When HfCu₄Zn (F4̄3m, cubic) is calculated with PET-OMat-S (machine-learned potential) (remark: without LO-TO splitting), the top zone-centre optical mode is 345 1/cm.
When Sb3GaS4Te2 (Cm) is calculated with PBEsol (remark: without LO-TO splitting), the top zone-centre optical mode is 352 1/cm.
When MgZrTeO₆ (P312, trigonal) (+1% equibiaxial strain in (112̄0)) is calculated with PBEsol (remark: without LO-TO splitting), the top zone-centre optical mode is 648 1/cm.
We ran PBEsol on Zr₂VAl₃ (R3̄m, rhombohedral) (uniaxial strain ∥ [0001]: +1.2%) (remark: without LO-TO splitting) and found that its top zone-centre optical mode is 468 1/cm.
When AuInS2 (R-3m) is calculated with PBEsol (remark: without LO-TO splitting), the top zone-centre optical mode is 420 1/cm.
We ran PET-OMat-S (machine-learned potential) on Ba₂PI (R3̄m, rhombohedral) (remark: without LO-TO splitting) and found that its top zone-centre optical mode is 199 1/cm.
We ran r2SCAN on Ta₂InC (R3m, rhombohedral) (remark: without LO-TO splitting) and found that its top zone-centre optical mode is 652 1/cm.
When RuAgZn₂ (Fm3̄m, cubic) is calculated with PET-MAD-S 1.6 (machine-learned potential) (remark: without LO-TO splitting), the top zone-centre optical mode is 193 1/cm.